bare amorphous HfO2, etch step NF3(g) → 2 F (each on 1 Hf) + NF (on 1 O) (NF3 breaking its N-F bond), 1.19 nm² cell by ωB97M-V//r2SCAN+rVV10 (remark: not checked against measurements; one patch of a glass that a learned potential made) => adsorption energy before reaction (negative if bound) -0.58 eV, reaction energy (from the separated reactants to the product) -5.04 eV
AlH(CH₃)₂(ads) → AlH(CH₃)(ads) + CH₃(ads) on θ-CuAl₂(001) (Al termination, acetylacetonate precoverage 2.2 nm⁻²), 1.83 nm² cell, acac: acetylacetonate by harmonic transition-state theory on r2SCAN+rVV10//rev-vdW-DF2 (remark: the same calculation in rev-vdW-DF2 missed its lab check on clean surfaces' barriers; the surface itself rearranges; the layer rearranges into a higher form than its reference, and a lower one may exist; the layer has a lower arrangement that the search missed; counts from the reactant's rearranged layer) => log10 of the backward rate constant in s⁻¹ (300 °C, per site at unit coverages) 7.8
gas-phase reaction SnMe3(OMe) → SnHMe3 + HCHO by PBE0-D3(BJ) => magnitude of the transition state's imaginary frequency 447 cm-1, C-H distance in the transition state (breaking bond) 1.363 Å, Sn-O distance in the transition state (breaking bond) 2.482 Å, Sn-H distance in the transition state (forming bond) 1.907 Å
rhodium silicide (Rh₂Si) (Pnma), off-center O on Rh's site, the 4c Rh site whose nearest neighbor is Si at 2.47 Å by RPBE (remark: not checked against measurements) => formation energy relative to that of O's most stable site (extreme Rh-rich limit, where a native defect costs no energy) 0.91 eV, formation energy relative to that of O's most stable site (extreme Si-rich limit, where a native defect costs no energy) 0.10 eV, formation energy relative to that of O's most stable site (chemical potentials midway between their two extremes) 0.10 eV